Relaxed structures from a DFT study of interstitial H at the perfect screw dislocation in GaAs (F-43m)

They can include metastable forms and reference structures, such as a clean host or a free molecule. Learned potentials proposed many of the starting structures, and made any amorphous part.

The defect in the dipole's cell (As288Ga288H, charge +3), relaxed in r2SCAN:
577
Lattice="21.2493 -19.6576 2.0034 20.655 19.6576 -2.0062 0 0 16.0337" pbc="T T T"
Ga 30.103 10.24 -0.97
As 13.833 9.358 -0.781
Ga 13.831 6.9 -0.691
As 27.769 9.481 -0.749
Ga 16.147 10.183 -0.617
Ga 23.118 10.264 -0.571
As 16.146 12.64 -0.596
Ga 25.428 13.563 -0.605
As 18.506 6.121 -0.509
As 25.456 6.192 -0.544
Ga 20.813 6.965 -0.485
As 20.807 9.421 -0.539
As 23.113 12.722 -0.519
Ga 18.456 13.477 -0.497
Ga 18.532 3.669 -0.352
Ga 25.467 3.739 -0.367
As 18.436 15.933 -0.358
As 23.167 2.889 -0.297
Ga 20.736 16.785 -0.319
As 20.651 19.236 -0.06
Ga 16.425 0.377 -0.037
Ga 23.194 0.439 -0.02
Ga 40.707 0.399 -0.012
Ga 5.793 0.484 0.103
As 25.69 -3.664 0.409
Ga 14.119 -2.956 0.388
As 5.689 2.924 0.383
Ga 35.992 3.628 0.432
Ga 27.997 -2.82 0.508
Ga 29.937 0.596 0.523
As 33.687 2.771 0.624
Ga 8.003 3.695 0.62
As 11.85 -3.881 0.694
As 8.008 6.161 0.735
As 30.407 -6.949 0.839
Ga 11.81 -6.296 0.774
Ga 31.283 6.966 0.907
As 10.335 9.396 0.976
As 31.289 9.421 0.983
As 9.457 -6.964 1.117
Ga 10.327 6.935 1.062
Ga 32.724 -6.165 1.172
As 32.715 -3.691 1.24
As 28.937 6.268 1.234
Ga 12.668 10.16 1.192
As 12.723 2.783 1.329
Ga 28.955 3.848 1.336
Ga 26.606 10.299 1.292
As 15.013 6.089 1.357
As 17.32 9.378 1.404
As 24.29 9.464 1.421
As 26.611 12.757 1.358
Ga 14.987 13.438 1.405
Ga 7.043 -2.765 1.516
Ga 15.023 3.631 1.518
As 21.982 6.16 1.531
Ga 17.324 6.921 1.469
Ga 24.29 7.009 1.462
Ga 19.631 10.216 1.462
As 19.624 12.673 1.502
Ga 21.932 13.516 1.505
As 4.742 -3.634 1.571
Ga 35.044 -2.937 1.551
As 26.667 2.909 1.616
As 10.714 -0.567 1.662
As 19.703 2.851 1.692
Ga 22 3.705 1.686
As 21.903 15.97 1.659
As 34.985 -0.49 1.927
Ga 12.945 0.369 1.922
As 17.494 -0.453 2.038
As 24.332 -0.396 2.024
Ga 2.277 0.438 1.984
Ga 19.781 0.404 1.997
Ga 26.596 0.441 1.973
Ga 37.281 0.376 1.996
As 6.964 -0.33 2.085
As 20.005 -16.809 2.284
Ga 22.308 -15.956 2.301
As 22.192 -3.692 2.303
Ga 17.565 -2.906 2.288
Ga 24.489 -2.841 2.349
As 22.283 -13.5 2.448
As 15.266 -3.751 2.41
As 37.189 2.816 2.378
Ga 4.533 3.729 2.403
Ga 17.632 -12.739 2.494
Ga 24.594 -12.665 2.52
As 17.621 -10.281 2.55
Ga 19.934 -9.446 2.5
As 19.921 -6.987 2.452
Ga 15.277 -6.206 2.547
Ga 22.229 -6.149 2.458
As 15.317 -13.572 2.594
As 24.593 -10.204 2.554
As 26.909 -6.906 2.612
As 29.262 -3.623 2.62
Ga 10.611 -2.912 2.614
Ga 26.906 -9.365 2.685
As 9.174 3.013 2.721
Ga 12.967 -9.475 2.761
As 12.967 -7.026 2.775
Ga 29.239 -6.101 2.784
Ga 32.487 3.677 2.757
As 32.481 6.131 2.841
Ga 29.979 0.673 3.025
Ga 30.111 10.26 3.039
Ga 9.077 0.608 3.066
As 11.52 6.103 3.132
As 33.928 -7.05 3.166
Ga 8.287 -6.093 3.184
Ga 11.52 3.637 3.232
As 13.838 9.356 3.24
Ga 31.581 -2.931 3.29
As 30.137 3.073 3.316
Ga 13.84 6.901 3.325
Ga 27.765 7.047 3.276
As 27.776 9.493 3.269
As 8.312 -3.623 3.357
Ga 16.152 10.178 3.395
Ga 23.112 10.259 3.438
As 16.154 12.633 3.419
Ga 25.422 13.554 3.402
As 36.234 -3.765 3.535
As 18.496 6.114 3.5
As 25.461 6.2 3.46
Ga 20.804 6.961 3.523
As 20.801 9.417 3.47
As 23.108 12.715 3.489
Ga 18.462 13.475 3.515
Ga 3.547 -2.833 3.631
As 16.21 2.812 3.587
Ga 25.479 3.746 3.588
Ga 38.533 -2.912 3.67
As 23.181 2.895 3.708
Ga 18.517 3.658 3.658
As 18.442 15.931 3.658
Ga 20.74 16.787 3.697
As 38.494 -0.46 3.936
As 3.391 -0.392 3.971
As 20.958 -0.421 4.023
As 27.897 -0.323 3.973
Ga 16.257 0.373 3.982
Ga 23.23 0.447 4.003
Ga 33.954 0.376 4.028
Ga 40.775 0.402 3.99
As 20.67 19.237 3.976
As 13.933 -0.48 4.076
Ga 5.657 0.44 4.059
As 31.718 -0.576 4.228
As 23.48 -16.771 4.284
Ga 18.839 -15.995 4.323
As 18.736 -3.724 4.305
Ga 21.033 -2.874 4.281
As 25.695 -3.639 4.405
Ga 14.076 -2.925 4.397
As 5.709 2.908 4.392
Ga 36.02 3.642 4.446
As 18.808 -13.538 4.477
As 25.761 -13.474 4.531
Ga 21.118 -12.697 4.461
As 21.108 -10.238 4.506
Ga 23.421 -9.401 4.543
As 16.453 -7.017 4.536
As 23.412 -6.94 4.484
Ga 18.76 -6.18 4.452
Ga 27.997 -2.773 4.471
Ga 14.156 -12.749 4.644
Ga 16.461 -9.472 4.571
Ga 25.725 -6.103 4.573
As 33.717 2.788 4.621
Ga 28.074 -12.657 4.701
As 14.149 -10.3 4.717
As 28.075 -10.204 4.708
As 11.742 -3.659 4.681
Ga 7.995 3.832 4.679
As 30.413 -6.975 4.841
Ga 11.759 -6.143 4.775
As 7.985 6.253 4.757
Ga 30.402 -9.432 4.931
Ga 31.291 6.966 4.909
As 10.338 9.404 4.985
As 31.289 9.42 4.988
As 9.449 -6.937 5.134
Ga 10.33 6.948 5.067
Ga 32.769 -6.314 5.159
As 32.819 -3.895 5.205
Ga 12.672 10.151 5.222
Ga 28.924 3.814 5.335
As 28.949 6.247 5.252
Ga 26.598 10.295 5.305
As 12.715 2.733 5.37
As 15.006 6.071 5.375
As 17.319 9.372 5.418
As 24.285 9.458 5.429
As 26.596 12.747 5.372
Ga 14.991 13.428 5.419
Ga 7.059 -2.807 5.493
Ga 15.019 3.608 5.542
As 21.979 6.161 5.537
Ga 17.319 6.914 5.482
Ga 24.286 7.004 5.467
Ga 19.631 10.215 5.474
As 19.628 12.673 5.515
Ga 21.938 13.519 5.517
As 4.744 -3.65 5.575
Ga 35.09 -2.966 5.552
As 26.643 2.947 5.618
Ga 9.038 0.557 5.672
As 19.704 2.852 5.695
Ga 22.001 3.708 5.684
As 21.913 15.976 5.67
As 35.164 -0.514 5.911
Ga 26.708 0.506 5.921
As 17.5 -0.458 5.985
As 6.828 -0.386 6.016
As 24.428 -0.38 6.031
Ga 2.299 0.44 6.034
Ga 19.78 0.403 5.973
Ga 37.407 0.374 5.994
Ga 12.843 0.329 6.139
As 20.017 -16.809 6.293
Ga 22.315 -15.96 6.308
As 22.212 -3.679 6.317
Ga 17.559 -2.908 6.283
As 15.261 -3.756 6.392
Ga 24.515 -2.832 6.358
As 37.21 2.806 6.384
Ga 4.534 3.729 6.387
As 22.29 -13.503 6.456
Ga 17.64 -12.729 6.506
Ga 24.599 -12.665 6.53
Ga 19.94 -9.437 6.512
As 19.93 -6.978 6.466
Ga 15.277 -6.211 6.542
Ga 22.24 -6.139 6.469
As 15.327 -13.561 6.611
As 17.628 -10.272 6.563
As 24.589 -10.209 6.561
As 26.899 -6.934 6.611
As 29.219 -3.671 6.587
Ga 12.965 -9.472 6.736
Ga 26.906 -9.394 6.685
As 12.96 -7.019 6.724
As 9.167 2.87 6.654
Ga 32.522 3.662 6.74
Ga 29.222 -6.137 6.779
Ga 10.608 -3.013 6.827
As 31.759 -0.65 6.766
As 32.47 6.119 6.847
Ga 30.103 10.243 7.048
Ga 31.567 -3.084 7.098
As 10.691 -0.588 7.087
As 11.503 6.101 7.136
As 33.934 -7.066 7.207
Ga 8.265 -6.102 7.207
Ga 11.474 3.639 7.208
As 30.147 3.011 7.304
Ga 13.832 6.891 7.339
Ga 27.761 7.037 7.283
As 13.836 9.345 7.262
As 27.771 9.48 7.277
As 8.268 -3.645 7.398
Ga 16.15 10.175 7.409
Ga 23.117 10.264 7.448
As 16.151 12.63 7.437
Ga 25.427 13.563 7.418
Ga 29.897 0.642 7.536
As 18.505 6.124 7.511
As 25.455 6.2 7.47
Ga 20.812 6.967 7.533
As 20.806 9.422 7.481
As 23.112 12.722 7.502
Ga 18.459 13.472 7.527
As 36.24 -3.777 7.557
Ga 3.561 -2.823 7.639
As 16.236 2.815 7.604
Ga 25.458 3.75 7.61
Ga 38.535 -2.919 7.686
As 23.168 2.891 7.713
Ga 18.531 3.672 7.666
As 18.44 15.926 7.674
Ga 20.738 16.783 7.707
Ga 33.875 0.334 7.867
As 38.506 -0.469 7.974
As 3.491 -0.379 8
As 20.943 -0.416 8.019
Ga 16.422 0.38 7.983
Ga 23.236 0.443 7.99
Ga 40.77 0.401 8.013
As 20.663 19.233 7.983
As 14.183 -0.504 8.061
As 27.818 -0.402 8.056
Ga 5.793 0.484 8.123
As 23.48 -16.767 8.298
Ga 18.851 -15.99 8.334
As 18.726 -3.717 8.31
Ga 21.028 -2.87 8.286
As 25.707 -3.653 8.414
Ga 14.118 -2.954 8.407
As 5.689 2.924 8.402
Ga 35.994 3.601 8.443
As 18.814 -13.537 8.486
As 25.764 -13.473 8.543
Ga 21.122 -12.697 8.468
As 21.111 -10.239 8.515
As 16.441 -7.011 8.546
As 23.413 -6.944 8.493
Ga 18.753 -6.176 8.46
Ga 28.037 -2.863 8.518
Ga 16.451 -9.469 8.581
Ga 23.423 -9.404 8.552
Ga 25.728 -6.116 8.578
As 33.677 2.731 8.617
Ga 8.003 3.698 8.638
Ga 14.147 -12.739 8.654
Ga 28.07 -12.637 8.745
As 14.129 -10.279 8.724
As 28.073 -10.189 8.732
As 11.85 -3.88 8.713
As 30.405 -6.963 8.846
Ga 11.81 -6.295 8.793
As 8.008 6.164 8.752
Ga 30.405 -9.424 8.942
Ga 31.289 6.955 8.923
As 10.332 9.402 8.995
As 31.286 9.411 8.998
As 9.456 -6.962 9.136
Ga 32.74 -6.223 9.148
Ga 10.326 6.941 9.08
As 32.745 -3.778 9.178
Ga 12.659 10.182 9.222
As 12.722 2.785 9.349
As 28.948 6.224 9.251
Ga 26.608 10.291 9.317
Ga 28.907 3.792 9.36
As 15.012 6.09 9.386
As 17.32 9.378 9.431
As 24.29 9.462 9.439
As 26.612 12.751 9.379
Ga 14.976 13.45 9.424
Ga 35.052 -2.945 9.537
Ga 7.042 -2.764 9.537
Ga 15.023 3.633 9.541
As 21.982 6.16 9.548
Ga 17.324 6.922 9.491
Ga 24.289 7.007 9.482
Ga 19.631 10.216 9.484
As 19.623 12.672 9.528
Ga 21.931 13.515 9.527
As 4.74 -3.634 9.594
As 26.626 2.932 9.629
As 10.711 -0.567 9.68
As 19.705 2.85 9.707
Ga 22.002 3.705 9.7
As 21.901 15.969 9.684
As 35.023 -0.5 9.873
Ga 12.942 0.37 9.94
As 24.392 -0.397 10.038
Ga 2.284 0.438 10.014
Ga 19.789 0.402 10.008
Ga 37.307 0.358 9.976
Ga 26.65 0.501 9.998
As 17.5 -0.453 10.051
As 6.962 -0.329 10.107
As 20.018 -16.808 10.308
Ga 22.316 -15.953 10.322
As 22.208 -3.687 10.32
Ga 17.566 -2.907 10.304
As 15.266 -3.753 10.427
Ga 24.515 -2.849 10.367
As 37.18 2.796 10.395
Ga 4.536 3.732 10.423
As 22.287 -13.499 10.467
Ga 17.628 -12.746 10.512
Ga 24.596 -12.665 10.538
Ga 19.934 -9.447 10.518
As 19.925 -6.986 10.469
Ga 22.235 -6.147 10.475
As 15.312 -13.59 10.61
As 17.621 -10.286 10.567
As 24.591 -10.206 10.571
As 26.903 -6.914 10.625
Ga 15.277 -6.209 10.564
As 29.241 -3.653 10.624
Ga 10.61 -2.912 10.632
Ga 26.903 -9.37 10.699
As 31.729 -0.469 10.739
As 9.175 3.016 10.739
Ga 12.965 -9.48 10.779
As 12.966 -7.03 10.793
Ga 29.231 -6.121 10.794
Ga 32.479 3.638 10.766
As 32.463 6.1 10.857
Ga 31.554 -2.871 11.092
Ga 9.076 0.611 11.084
Ga 30.109 10.248 11.057
As 33.91 -7.021 11.195
Ga 8.286 -6.095 11.204
Ga 11.52 3.642 11.25
As 11.519 6.11 11.15
As 30.109 3.017 11.339
Ga 13.835 6.918 11.348
Ga 27.777 7.007 11.307
As 13.829 9.38 11.267
As 27.78 9.463 11.286
As 8.312 -3.625 11.376
Ga 16.147 10.19 11.415
As 16.14 12.647 11.442
Ga 25.422 13.554 11.419
As 18.498 6.112 11.518
As 25.46 6.197 11.481
Ga 20.806 6.958 11.541
As 20.802 9.414 11.488
Ga 23.113 10.257 11.457
As 23.11 12.713 11.507
Ga 18.452 13.481 11.536
As 36.207 -3.753 11.555
Ga 29.886 0.641 11.612
As 16.213 2.809 11.604
Ga 25.463 3.749 11.637
Ga 38.511 -2.913 11.69
Ga 3.544 -2.832 11.653
As 23.173 2.887 11.725
Ga 18.52 3.656 11.675
As 18.424 15.937 11.68
Ga 20.725 16.787 11.716
Ga 33.757 0.361 11.891
As 38.454 -0.462 11.964
As 3.391 -0.392 12.001
As 20.966 -0.426 12.028
Ga 16.257 0.37 11.995
Ga 23.243 0.439 12.013
Ga 40.744 0.397 12.018
As 20.645 19.237 12.001
As 13.932 -0.482 12.09
As 27.787 -0.391 12.08
Ga 5.657 0.442 12.084
As 23.483 -16.77 12.305
Ga 18.828 -16.001 12.34
As 18.737 -3.729 12.32
Ga 21.036 -2.879 12.296
As 25.695 -3.655 12.434
Ga 14.074 -2.928 12.413
As 5.712 2.911 12.411
As 18.802 -13.545 12.496
As 25.764 -13.47 12.549
Ga 21.113 -12.701 12.479
As 21.104 -10.243 12.524
As 23.407 -6.947 12.504
Ga 18.758 -6.186 12.468
Ga 28.017 -2.849 12.528
Ga 35.97 3.607 12.46
Ga 16.453 -9.483 12.588
Ga 23.417 -9.407 12.56
As 16.45 -7.026 12.552
Ga 25.721 -6.117 12.594
Ga 14.142 -12.772 12.659
Ga 28.077 -12.65 12.719
As 14.14 -10.319 12.732
As 28.078 -10.194 12.725
As 11.741 -3.663 12.697
As 33.654 2.751 12.654
Ga 7.998 3.837 12.698
Ga 11.757 -6.148 12.792
As 7.988 6.26 12.775
Ga 30.404 -9.414 12.949
As 30.405 -6.952 12.858
Ga 31.28 6.942 12.936
As 10.336 9.422 13.002
As 31.284 9.401 13.004
Ga 10.332 6.962 13.085
As 9.448 -6.946 13.151
Ga 32.731 -6.18 13.15
As 32.735 -3.724 13.156
Ga 12.654 10.219 13.231
As 28.951 6.184 13.285
Ga 26.6 10.29 13.314
As 12.717 2.733 13.386
Ga 28.923 3.733 13.448
As 15.008 6.072 13.387
As 17.319 9.374 13.432
As 24.287 9.455 13.446
As 26.598 12.743 13.384
Ga 14.969 13.463 13.433
Ga 7.061 -2.807 13.51
Ga 17.32 6.915 13.497
Ga 24.287 7 13.492
Ga 19.631 10.215 13.489
As 19.627 12.674 13.529
Ga 21.937 13.519 13.531
As 4.746 -3.65 13.593
Ga 35.038 -2.921 13.555
Ga 15.021 3.607 13.556
As 21.98 6.157 13.554
Ga 9.041 0.559 13.689
As 19.705 2.848 13.711
As 26.62 2.925 13.655
Ga 22.002 3.703 13.709
As 21.912 15.976 13.682
As 34.967 -0.472 13.875
As 17.499 -0.463 13.994
As 6.834 -0.386 14.035
H 31.588 -0.07 13.976
Ga 19.779 0.398 13.979
Ga 37.266 0.367 13.981
Ga 26.649 0.496 14.035
As 24.383 -0.392 14.062
Ga 2.281 0.439 14.057
Ga 12.846 0.328 14.155
As 20.006 -16.812 14.311
Ga 22.308 -15.962 14.325
As 22.203 -3.689 14.336
Ga 17.557 -2.913 14.297
As 15.259 -3.762 14.406
Ga 24.505 -2.841 14.385
As 37.178 2.804 14.4
Ga 4.531 3.729 14.404
As 22.287 -13.506 14.473
Ga 17.621 -12.746 14.522
Ga 24.598 -12.666 14.547
Ga 19.931 -9.447 14.53
As 19.922 -6.987 14.483
Ga 22.232 -6.148 14.488
As 15.306 -13.588 14.627
As 17.618 -10.286 14.58
As 24.589 -10.209 14.579
As 26.9 -6.93 14.635
Ga 15.273 -6.218 14.558
As 29.225 -3.656 14.646
Ga 26.908 -9.39 14.705
As 12.956 -7.029 14.739
As 9.169 2.872 14.67
Ga 12.959 -9.484 14.753
Ga 29.221 -6.123 14.805
Ga 10.609 -3.014 14.843
Ga 32.422 3.632 14.813
As 32.456 6.098 14.875
Ga 31.568 -2.998 15.146
As 10.693 -0.588 15.102
As 11.504 6.104 15.15
As 33.893 -6.973 15.215
Ga 8.266 -6.105 15.221
Ga 11.476 3.641 15.223
Ga 27.76 7.039 15.293
As 8.27 -3.648 15.413
As 31.698 -0.575 15.4
As 30.116 2.853 15.401
As 36.198 -3.74 15.566
As 16.238 2.812 15.618
Ga 38.504 -2.904 15.702
Ga 3.559 -2.823 15.652
As 38.413 -0.454 15.975
As 3.49 -0.379 16.011
As 20.912 -0.422 16.036
Ga 33.88 0.368 15.983
As 14.186 -0.505 16.076
As 27.778 -0.394 16.067
As 23.476 -16.767 16.315
Ga 18.827 -16 16.346
As 18.717 -3.723 16.327
Ga 21.017 -2.875 16.302
As 18.803 -13.545 16.5
Ga 21.114 -12.704 16.483
As 21.105 -10.246 16.531
As 23.407 -6.951 16.512
Ga 18.746 -6.181 16.476
As 25.765 -13.471 16.56
Ga 16.443 -9.477 16.597
Ga 23.418 -9.41 16.569
As 16.436 -7.017 16.562
Ga 25.719 -6.121 16.602
Ga 14.13 -12.754 16.67
As 14.122 -10.29 16.74
Ga 28.071 -12.633 16.763
As 28.076 -10.183 16.752
Ga 30.407 -9.414 16.964
